amorphous SiO2 (low density), one Ne atom, static geometry at the minimum-energy site of one simulation cell, centre 3 Å from the closest atom of the guest-free glass, closest contact Ne···O = 3.01 Å by r²SCAN+rVV10 (remark: the glass is a bond-switching model) -> q_Bader(Ne) -0.01 e, maximum atomic displacement of the glass 0.02 Å, ΔE_strain of the amorphous host 0.00 eV